Computed values

[PBE] MgCdZnTe3 (space group P3m1), +1% biaxial strain in (0001), no Poisson relaxation: lowest optical phonon frequency at Γ (imaginary shown as negative) = 29.81 cm⁻¹
[PBEsol] LuOF (space group R-3m): lowest optical phonon frequency at Γ (imaginary shown as negative) = 98.09 cm⁻¹, average high-frequency dielectric constant = 3.540, directionally averaged long-wavelength refractive index = 1.881, extraordinary minus ordinary refractive index = -0.059
[PBEsol] MoSiC2 (space group R3m): lowest optical phonon frequency at Γ (imaginary shown as negative) = 134.9 cm⁻¹
[PET-OMAD-S+D3(BJ) (machine-learned potential)] HgMg2SeTe2 (space group P3m1), -1.2% biaxial strain in the (0001) plane: lowest optical phonon frequency at Γ (imaginary shown as negative) = 14.47 cm⁻¹
[EAM (force field)] Co2AgAl (space group Fm-3m): lowest optical phonon frequency at Γ (imaginary shown as negative) = 164.3 cm⁻¹
[MACE-MPA-0 (machine-learned potential)] Mn2Ni4ZnGe (space group C2/m): lowest optical phonon frequency at Γ (imaginary shown as negative) = 104.6 cm⁻¹
[PET-OMat-S+D3(BJ) (machine-learned potential)] Hf2ZrS6 (space group C2/m), (001) in-plane biaxial strain of -3%: lowest optical phonon frequency at Γ (imaginary shown as negative) = 56.72 cm⁻¹
[MACE-MPA-0 (machine-learned potential)] NbMoN2 (space group P-6m2): lowest optical phonon frequency at Γ (imaginary shown as negative) = 175.2 cm⁻¹
[PET-OMat-S (machine-learned potential)] SnAl2 (space group P6_222): lowest optical phonon frequency at Γ (imaginary shown as negative) = 18.59 cm⁻¹
[PBEsol] Ni3P (space group Pm-3m): lowest optical phonon frequency at Γ (imaginary shown as negative) = 139.7 cm⁻¹
[r²SCAN] rutile IrO2, -1% uniaxial deformation along [001]: lowest optical phonon frequency at Γ (imaginary shown as negative) = 174.9 cm⁻¹
[LDA] ordered Na0.5Li0.5Br (space group P4/mmm): lowest optical phonon frequency at Γ (imaginary shown as negative) = 57.18 cm⁻¹
[EAM (force field)] PtCuAl3 (space group P3m1), +2% biaxial strain in (0001), no Poisson relaxation (remark: doubtful: it relaxed to a cell whose proportions differ from the given one's by over 8%): lowest optical phonon frequency at Γ (imaginary shown as negative) = 57.06 cm⁻¹
[PBEsol] Na2HCl (space group R-3m), (0001) in-plane biaxial strain of -1.6%: lowest optical phonon frequency at Γ (imaginary shown as negative) = 138.0 cm⁻¹, average high-frequency dielectric constant = 2.873
[PBEsol] ordered Ge0.75Si0.25 (space group P-6m2), -1% uniaxial deformation along [0001]: lowest optical phonon frequency at Γ (imaginary shown as negative) = 47.54 cm⁻¹
[PBEsol] HfWO5 (space group Cm): lowest optical phonon frequency at Γ (imaginary shown as negative) = 57.96 cm⁻¹